LAK on r²SCAN geometries run on amorphous In-Ga-Zn oxide (In:Ga:Zn = 10:1:1), O atom (bonded to 4 In; 3.10 Å from the defect) at interstitial H (charge -1; as H on metal; nearest metals In at 1.7 Å, In at 2.0 Å, In at 3.1 Å, In at 3.5 Å and Ga at 3.7 Å) (remark: such values missed their lab check; a learned potential made the glass; usually not the lowest form at this charge; the sign means little, as η is near 1) finished: oxygen-17 quadrupolar coupling C_Q = 1.13 MHz
optB88-vdW//rev-vdW-DF2 run on the reaction Mo(PF3)5* → Mo(PF3)4* + PF3* on Mo/Si-terminated tetragonal MoSi2(110) (remark: the same calculation in rev-vdW-DF2 missed its lab check; only an estimate, as no saddle converged) finished: transition-state energy relative to the adsorbed reactant = 0.16 eV
DFT (r2SCAN) run on Si DB backed by three C atoms near the 4H-SiC(11-20)/SiO2 interface, 0.8 Å into the 4H-SiC from interface 1, total charge 0, reaction: Si-H + H2O → Si-OH + H2 (remark: one path at one site in one model; more than one step, with one saddle converged; the products have a lower arrangement; not checked against measurements) finished: E_a,rev = 0.40 eV
r²SCAN on r²SCAN+rVV10 geometries run on amorphous Ga2O3, one N2 molecule (remark: not checked against measurements; a learned potential made the glass; for the intact gas, which may also react with the glass; in some cells one of the path's saddles is unconfirmed, so the barrier may be too low, or a lower path may be missing, or the barrier is only a lower bound for its path) finished: median of E_TS − E_gas for permeation over 5 cells (TS: highest point of the easiest path through the glass, gas: free-gas reference state) = 4.45 eV, migration barrier from the lowest-energy site to the highest saddle point on the most favorable path through the glass, median across 5 simulation cells = 3.55 eV
hybrid DFT (HSE06) run on cubic Al3GaP4 (space group P-43m), Cl at an interstitial site (Cl_{i}), chemically ordered alloy finished: shortest Cl–P separation, defect charge +1 = 2.10 Å, shortest Cl–Al separation, defect charge -1 = 2.31 Å
DFT (LDA) run on wurtzite AlN with Sr on 4.17% of the cation sites and Si on 4.17% of the cation sites, stress-free, one quasi-random Al44Sr2Si2N48 cell, uniform polarization reversal through the layered hexagonal structure (remark: not checked against measurements) finished: energy barrier for polarization reversal = 245.1 meV per formula unit, energy of the switched state relative to the initial state, with the dopant sites unchanged = 4.4 meV per formula unit, switched charge density along c divided by two (P_s) = 134.0 μC cm⁻²
ωB97M-V//r²SCAN+rVV10 run on B2H6 adsorbate on a substrate-free WS2 monolayer, molecularly adsorbed at 0.72 per nm² (remark: not checked against measurements) finished: E_ad (negative values indicate attraction to the surface) = -0.27 eV
CCSD(T)//ωB97X-D3(BJ) run on abstraction Si(CH3)4(g) + O(g) → Si(CH2)(CH3)3(g) + OH(g) finished: ΔH_rxn at 298 K = -2.4 kJ/mol
r²SCAN-D4//ωB97X-D3(BJ) run on gas-phase dissociative ionization e⁻ + Co(acac)(C4H6) → Co(acac)⁺ + 1,3-C4H6 + 2 e⁻, acac: acetylacetonato, ligand: butadiene (remark: not checked against measurements) finished: thermochemical threshold at 0 K = 9.03 eV
DFT (r2SCAN) run on zinc-blende gallium(III) phosphide, H at an interstitial site neighboring H at an interstitial site (H_{i}–H_{i}), defect charge of 0 finished: mean QTAIM charge q(Ga) of 4 atoms 2.4 Å from the centre of the defect = 0.81 e, mean QTAIM charge q(P) of 3 atoms 2.7 Å from the centre of the defect = -0.80 e, mean QTAIM charge q(P) of 3 atoms 2.8 Å from the centre of the defect = -0.79 e, mean QTAIM charge q(Ga) of 4 atoms 4.5 Å from the centre of the defect = 0.80 e
r²SCAN ΔSCF on r²SCAN+rVV10 geometries run on bare (-111) surface of monoclinic ZrO2, O atom (bonded to 2 O, and to Zr of the surface) of intact adsorbed O3, coverage 0.75 × 10¹⁴ cm⁻² (remark: not checked against measurements) finished: initial-state part of the O 1s shift (relative to O bonded to 2 O in gaseous O3) = -3.94 eV
HSE06 on r²SCAN geometries run on amorphous In-Ga-Zn oxide (In:Ga:Zn = 3:1:2), nearest metal to an H on metal at an O vacancy holding one H (charge -1; with two electrons trapped on metals) (remark: such values missed their lab check; a learned potential made the glass; most sites may ionize in a larger cell; most sites are probably less stable than at charge +1) finished: zinc-67 quadrupolar coupling magnitude C_Q averaged across 9 sites where the atom is zinc = 20.4 MHz, ⁶⁷Zn NMR quadrupolar coupling magnitude abs(C_Q), lowest of 9 Zn sites = 9.6 MHz, maximum absolute nuclear quadrupole coupling constant C_Q of zinc-67 among 9 sites where that atom is zinc = 27.8 MHz, SD (1σ) of abs(C_Q) for ⁶⁷Zn over 9 Zn sites = 6.0 MHz, absolute ⁷¹Ga C_Q (mean of 4 sites where that metal is Ga) = 25.1 MHz, lower end of the range of unsigned ⁷¹Ga quadrupole couplings C_Q at 4 such gallium sites = 22.0 MHz